First-principles data

According to PBEsol, interstitial S at the 1/2⟨111⟩ screw dislocation in Ta in No. 229 (b = 1/2⟨111⟩, line direction ⟨111⟩, defect spacing of 8.5 Å along the line) has a distance from S to its nearest atom (at the core) of 2.34 Å, a Löwdin charge of S (at the core) of 0.25 e, a distance of its best site from the core's centre of 1.2 Å and an excess Voronoi volume of its best site in the clean core of 1.8 %. At the HSE06 level, H(i)–W(Hf) in monoclinic HfO2 in No. 14 (net spin moment: 1 μB for charge -2, 0 μB for charge -3) (remark: such energies were too low in their lab check) shows a vertical photoionization energy (electron release from charge -3) of 1.40 eV. At the HSE06 level, Ga-on-Si substitution near the Si3N4/polar Al0.25Ga0.75N interfaces (a-Si3N4, 4.0 Å from interface 1 on metal-polar Al0.25Ga0.75N(0001), site with 4 N neighbours) (remark: one site in one model; a metastable level; its rebonding leaves an atom further out short of a bond; involves a charge at which the stack's own anions bond to each other; this method missed its lab check; includes rebonding) shows a mass-weighted displacement ΔQ between the charge states (+1/0) of 10.7 amu^½ Å. According to HSE06, Ir(Al) in α-Al2O3 (charge -3, spin 1/2, about C1 symmetry, nucleus: O with 4 Al at 1.84 to 2.02 Å, 2.76 Å from the atom with the most spin) (remark: this charge is never the stable one) has a principal ¹⁷O hyperfine value (smallest in size) of -68.0 MHz, a principal ¹⁷O hyperfine value (middle in size) of -68.1 MHz, a principal ¹⁷O hyperfine value (largest in size) of -96.0 MHz and a core-polarization part of the isotropic ¹⁷O hyperfine coupling of 6.41 MHz. According to r²SCAN ΔSCF on r²SCAN+rVV10 geometries, an I atom (in H2ISi; bonded to Si) of reacted SiH2I2 (split into H2ISi (on As) and I (on In)) on bare In0.5Ga0.5As(110) (coverage 0.69 per nm²) (remark: not checked against measurements; the alloy is an ordered stand-in; other products may be lower) has a core-level I 3d5/2 binding-energy shift (relative to I bonded to Si in gaseous SiH2I2) of -1.33 eV, an initial-state part of the I 3d5/2 shift (relative to I bonded to Si in gaseous SiH2I2) of 0.61 eV and a final-state (screening) part of the I 3d5/2 shift (relative to I bonded to Si in gaseous SiH2I2) of -1.94 eV. At the r²SCAN+rVV10 level, the ligand transfer F* + TiCl4 → Cl* + TiFCl3, which hands Cl to a top Ga atom (originally bonded to 3 F and 2 O; already with 2 Cl in place of as many F) on fluorinated β-Ga2O3 (010) surface with an F coverage of 11.6 nm⁻² (surface area of 1.37 nm² per cell) (remark: the ligand ends on another atom; the surface is metastable, as it has a lower form) shows a Cl-Ga distance in the product between the atoms that were meant to bond of 3.51 Å. According to transition-state theory on HSE06-D3(BJ)//r²SCAN+rVV10 with a CCSD(T) cluster correction, the reaction O-H* + ZnEt2 → O-ZnEt* + C2H6 (first ligand exchange) on α-cristobalite SiO2(101) with 2.4 OSiMe3 and 2.4 OH per nm² (in-plane supercell area of 1.63 nm²) (remark: r2SCAN+rVV10 missed its lab check on barriers) has a log10 of the rate of crossing the barrier in s⁻¹ (from the gas at 1 Torr, per free site, 100 °C) of -3.7, a log10 of the rate of crossing the barrier in s⁻¹ (from the gas at 1 Torr, per free site, 200 °C) of -3.1, a log10 of the rate of crossing the barrier in s⁻¹ (from the gas at 1 Torr, per free site, 300 °C) of -2.7, a log10 of the rate of crossing the barrier in s⁻¹ (from the gas at 1 Torr, per free site, 400 °C) of -2.3, a log10 of the rate constant of crossing the barrier in s⁻¹ (from the adsorbed state, 100 °C) of 0.1 and a log10 of the rate constant of crossing the barrier in s⁻¹ (from the adsorbed state, 200 °C) of 2.6. At the PBEsol on r²SCAN geometries level, vacancy-mediated Ru diffusion in Ag in No. 225 (on the Ag sublattice, in a pair with one Ag vacancy) (remark: not checked against measurements) shows a migration barrier (in all three dimensions) of 1.41 eV, a top of the highest hop in which the guest moves (above the lowest guest-vacancy pair) of 1.41 eV and a solute-vacancy binding energy (positive if they attract) of 0.04 eV. At the r²SCAN level, an O atom (bonded to 2 In and 2 Zn; to 2 In and 1 Zn without the defect; 3.80 Å from the defect) at an O vacancy (charge 0; the missing O was bonded to 2 In, 1 Ga and 1 Zn; nearest metals In at 1.7 Å, Ga at 1.8 Å, In at 2.7 Å, Zn at 2.7 Å and Ga at 3.6 Å) in amorphous indium gallium zinc oxide with an atomic ratio of In:Ga:Zn = 3:1:2 (remark: such values missed their lab check; a learned potential made the glass) shows a quadrupole coupling C_Q of ¹⁷O of -3.30 MHz and a field-gradient asymmetry η of 0.63. At the r²SCAN+rVV10 level, rs-AlN with 8.33 cation% Zn and 8.33 cation% Ge (fully relaxed, single Al40Zn4Ge4N48 SQS) shows a mean Bader charge of Al of 2.54 e, a mean Bader charge of Ge of 2.19 e, a mean Bader charge of Zn of 1.22 e and a mean Bader charge of N of -2.40 e. At the transition-state theory with Eckart tunneling on PW6B95-D3(BJ)//ωB97X-D3(BJ) level, the metathesis reaction Sn(C2H5)2(CH3)2 + Zn(C2H5)2 → Sn(C2H5)3(CH3) + Zn(C2H5)(CH3) in the gas phase (remark: not checked against measurements) shows a log10 of the rate constant in cm³ molecule⁻¹ s⁻¹ (100 °C, high-pressure limit) of -34.7, a log10 of the rate constant in cm³ molecule⁻¹ s⁻¹ (200 °C, high-pressure limit) of -30.9, a log10 of the rate constant in cm³ molecule⁻¹ s⁻¹ (300 °C, high-pressure limit) of -28.4 and a log10 of the rate constant in cm³ molecule⁻¹ s⁻¹ (400 °C, high-pressure limit) of -26.6. According to HSE06 on r²SCAN geometries, an O atom (bonded to 1 In and 2 Ga; 2.55 Å from the defect) at interstitial H (charge -1; as H on metal; nearest metals Ga at 1.6 Å, In at 2.1 Å, Ga at 3.0 Å, Ga at 3.0 Å and Ga at 3.3 Å) in non-crystalline In-Ga oxide of metal composition In:Ga = 1:5 (remark: such values missed their lab check; a learned potential made the glass; usually not the lowest form at this charge) has a quadrupole coupling C_Q of ¹⁷O of 5.44 MHz. At the ωB97M-V/SMD//B3LYP-D4 level, cleavage of the B–N bond between B(NH2)(OH) and NHB(NH2)2 by H3PO4 (aq), cluster model of BN (extra explicit waters: 3, etchant: 1 M, mechanism: associative) (remark: this method missed its lab check; probably overstates the barrier, as another protonated group would leave first) shows a Gibbs energy barrier at 25 °C (largest rise from the reactants or any minimum reached first) of 48.6 kJ/mol and a log10 of the Eyring rate per bond in s⁻¹ (25 °C, 1 mol/L of etchant) of 4.3. At the HSE06 level, Pd(i) in Ge4SeS3 in No. 2 (chemically ordered alloy) (remark: a lower state may be missing; a further charge may be stable; a charge may not be stable; this method missed its lab check) shows a highest stable charge of 2 e. At the harmonic transition-state theory on optB88-vdW//rev-vdW-DF2 level, the reaction Co(Me-amd)2* → Co(CH3NC(CH2)NCH3)(Me-amd)* + H* on Si-terminated CoSi2(111) precovered with 2.7 N(CH3)2 per nm² (1.49 nm² cell, Me-amd: N,N'-dimethylacetamidinate) (remark: the same calculation in rev-vdW-DF2 missed its lab check on clean surfaces' barriers; an adsorbed state may be short-lived; may be too fast, as any rise to the separated fragments isn't counted) shows a log10 of the forward rate constant in s⁻¹ (200 °C) of 5.7, a log10 of the forward rate constant in s⁻¹ (300 °C) of 6.9 and a log10 of the forward rate constant in s⁻¹ (400 °C) of 7.8. According to ωB97M-V/SMD//B3LYP-D4, the reaction of the HF2⁻ anion with TiF3–OTi(OH)3 (model compound for TiO2) that cleaves the Ti–O linkage in water (3 additional explicit water molecules, 1 M etchant, pathway in which the metal first binds the incoming group) (remark: this method missed its lab check; includes the metal's uptake of water; the metal may hold too few waters; forms with a further bridge, which can be much lower, were left out) has a Gibbs energy of the third intermediate relative to the separated reactants (with the bond whole and a new group other than water on the metal, 25 °C) of -99.3 kJ/mol.